Crystal	Symmetry	Functional	Density of electronic states g(E) within roughly 0.2 eV on either side of the Fermi level [states/eV per atom]	Orientationally averaged unscreened plasma frequency [eV]	Basal-plane Drude plasma energy ħω_p [eV]	Intraband plasma energy for polarisation parallel to the c axis [eV]	Orientationally averaged ρλ figure of merit [10⁻¹⁶ Ω m²]	ρλ perpendicular to the c-axis [10⁻¹⁶ Ω m²]
SrPd2As2	I4/mmm	DFT-PBEsol	0.380	4.849	4.360	5.702	14.66	17.51